Computed values

At the r2SCAN meta-GGA level, Rb$_{2}$Li$_{5}$B$_{7}$O$_{14}$ (Ama2, orthorhombic) shows an energy offset between the first and second valence bands of 0.00 eV.

According to r2SCAN+rVV10, (C4H8O2S2)(C4H6O4) (P-1) has an energy offset between the first and second valence bands of 0.01 eV.

According to r2SCAN+rVV10, Ca$_{3}$BiAs (Pmmn, orthorhombic) has an energy offset between the first and second valence bands of 0.15 eV.

At the r2SCAN+rVV10 level, Sn$_{2}$TeI$_{2}$ (R$\bar{3}$m, rhombohedral) shows an energy offset between the first and second valence bands of 1.43 eV.

According to r2SCAN meta-GGA, K2B10O14(OH)4·H2O (P-1) has an energy offset between the first and second valence bands of 0.00 eV.

According to r2SCAN meta-GGA, Na$_{3}$Ca$_{2}$TaS$_{6}$ (C2/m, monoclinic) has an energy offset between the first and second valence bands of 0.00 eV.

According to r2SCAN meta-GGA, Bi$_{2}$TiO$_{5}$ (Cmcm, orthorhombic) has an energy offset between the first and second valence bands of 0.34 eV.

At the r2SCAN meta-GGA level, ussingite (Na$_{2}$AlSi$_{3}$O$_{8}$(OH)) shows an energy offset between the first and second valence bands of 0.00 eV.

According to r2SCAN+rVV10, K2Ca2USe6 (C2/m) has an energy offset between the first and second valence bands of 0.16 eV.

According to r2SCAN+rVV10, FrNaTe (P4/nmm, tetragonal) has an energy offset between the first and second valence bands of 0.00 eV.

At the r2SCAN meta-GGA level, monoclinic rubidium dihydrogen orthophosphate (P2$_{1}$/c, monoclinic) shows an energy offset between the first and second valence bands of 0.00 eV.

According to r2SCAN+rVV10, Ba$_{2}$MgUS$_{6}$ (P2$_{1}$/c, monoclinic) has an energy offset between the first and second valence bands of 0.00 eV.